First-principles data

Cl_Si in NbSi₂(101̄2) (Si termination, depth 0.4 Å) (off-site relaxation of Cl) was studied in rev-vdW-DF2, where its height h of Cl above the top atoms of the bare surface equals 0.45 Å, its Δr(Cl) relative to the lattice site equals 1.58 Å, its distance between Cl and the closest Nb atom equals 2.48 Å, its partial charge on Cl from Bader analysis equals -0.63 e and its Δr_max (host atoms) equals 0.11 Å.